Calculated properties

- Tl4TiO4 [No. 82]: r2SCAN+rVV10 energy of formation -1.6 eV/atom
- Sm3Ni4Si4I [No. 119]: DFT-r2SCAN energy of formation -0.9 eV/atom